DFT results

F-terminated amorphous HfO₂ (6.7 F nm⁻²), surface Hf atom (bonded to 6 O, and to O of the adsorbate; 4.0 Å below the adsorbate-free surface's top heavy atom) beside intact adsorbed acetylacetone (enol), adsorbed at an areal density of 0.84/nm²
functional: r²SCAN ΔSCF on r²SCAN+rVV10 geometries
remark: its lab check passed, but had no case like this; one small patch, and a learned potential made the glass; the surface is metastable, as it has a lower form; its calibration, in a metal, may not carry over; less sure for a transition metal in a compound
EB(Hf 4f7/2) (adsorbate-free surface E_vac = 0, calibrated to one experimental line): 21.93 eV

bare α-Al2O3(1-102), Hf atom (bonded to 4 Cl, and to 2 O of the surface) of intact adsorbed HfCl4, coverage 0.82 per nm²
functional: HSE06 ΔSCF on r²SCAN+rVV10 geometries
remark: its lab check passed, but had no case like this; its calibration, in a metal, may not carry over; less sure for a transition metal in a compound
EB(Hf 4f7/2) (adsorbate-free surface E_vac = 0, calibrated to one experimental line): 22.37 eV